Simulation summary

Crystal; Symmetry; System; Method; Remark; Result
Ge(111), with one H on each top Ge atom; -; etch step (*Ge)GeH2Cl → *GeCl + GeH2(g) (GeH2 leaving), 1.25 nm² cell; HSE06-D3(BJ)//r2SCAN+rVV10; "its k-points omit Γ, so the gap may be too wide; the saddle covers only part of the step"; calculated E_gap (thin slab, incl. surface states, TS) 1.71 eV
GaN(0001) with three F for every four top Ga atoms; -; reaction Ga(Me2amd)2* + F* + H(Me2amd)(g) → Ga(Me2amd)3* + HF(g) (Me2amd = N,N'-dimethylacetamidinate) at a top Ga atom (originally bonded to 3 N and 3 F), 1.40 nm² cell; RPBE//r2SCAN+rVV10; "not checked against measurements; a state may be metastable; the polar slab has an unscreened field"; reaction energy of ligand uptake 1.50 eV
bare β-Si3N4(10-10); -; "Cl atom (in Cl2Zr; bonded to Zr) of reacted ZrCl4 (split into Cl2Zr (on N and Si) and 2 × Cl (on Si)), coverage 0.76 per nm²"; PBEsol ΔSCF on r2SCAN+rVV10 geometries; "its lab check passed, but had no case like this; other products may be lower"; Cl 2p3/2 core-level binding energy (CLBE, from the surface's pre-adsorption vacuum level, aligned to one measured peak) 204.99 eV
clean (0001) surface of hexagonal La₂O₃; -; "surface O atom (bonded to H and 3 La; donating an H bond to O; 0.4 Å above the adsorbate-free surface's top heavy atom) beside reacted HCOOH (split into CHO2 (on La) and H (on O)), coverage 0.83 per nm²"; PBEsol ΔSCF on r2SCAN+rVV10 geometries; "its lab check passed, but had no case like this; the substrate's O line converged slowly; other products may be lower; a little less sure, as it converged slowly"; O 1s BE shift from the substrate signal 2.40 eV
a 2-atom Zn cluster on Ti(0001); -; unreacted with the surface; r2SCAN+rVV10; "this method missed its lab check; the slab's magnetism may be an artefact"; total energy difference, heaped or upright configuration minus flat-lying configuration 1.28 eV
Ir(111), with a quarter layer of O in fcc hollows (2×2); -; "Br atom (in Br2Si; bonded to Si) of reacted SiBr4 (split into Br2Si (on Ir and O) and 2 × Br (on Ir)), coverage 0.98 per nm²"; r2SCAN+rVV10; other products may be lower; "d(Br–Si) 2.23 Å; height relative to the topmost heavy atom of the surface before adsorption 2.8 Å"
NTa; P-62m; interstitial argon (Arᵢ) diffusion, on the way Ar takes a site of N and pushes that atom out, in the slowest direction, within the (001) plane; r2SCAN + harmonic transition-state theory; "not checked against measurements; the small cell strains the interstitial, raising its energy; the small cell strains the saddle, raising its energy; one saddle of the network is mostly a move of host atoms, with an assumed prefactor; a lower path may have been missed; most of the impurity would be trapped at vacancies, so a measured diffusivity would be lower"; "log10 of the diffusion coefficient in m²/s at 100 °C -55.0; log10 of the diffusion coefficient in m²/s at 400 °C -32.9; log10 of the diffusion coefficient in m²/s at 800 °C -22.6; diffusion Ea (local Arrhenius slope, 400 °C) 3.68 eV; log₁₀[D₀/(m² s⁻¹)] at 400 °C -5.4"
V_N–F complex near the Si₃N₄/polar Al₀.₂₅Ga₀.₇₅N interface; -; 1.2 Å into the amorphous Si3N4 from interface 1, the metal face, (0001), of Al0.25Ga0.75N against Si3N4; r2SCAN meta-GGA; "one site in one model; not checked against measurements"; "passivation reaction energy relative to F₂ molecules, with the Fermi level at Al₀.₂₅Ga₀.₇₅N midgap (negative if exothermic) -4.56 eV; passivation energy using HF, liberating 1/2 H₂, negative when exothermic, with EF at gap centre of Al₀.₂₅Ga₀.₇₅N -1.74 eV"